Computed values

1. CdCN2 in C2/m, no. 12: hybrid DFT (HSE06) computed E_gap 3.6 eV
2. SnGeSi4 in Imm2, no. 44, at 0.5 GPa: DFT (PBEsol) (remark: without LO-TO splitting) highest-frequency Γ mode without LO–TO splitting 462 cm^-1
3. K2BiF6 in P-3m1, no. 164: hybrid DFT (HSE06) shear modulus (VRH average) 9.25 GPa, Young's modulus (Voigt–Reuss–Hill average) 24.43 GPa, C11 41.26 GPa, C12 17.98 GPa, C13 15.23 GPa, C33 29.04 GPa
4. Cu8PdPt in P4/m, no. 83, on the lattice of Ir8PdPt: DFT-LDA average DOS within approximately ±0.2 eV of the Fermi level 0.425 states/eV per atom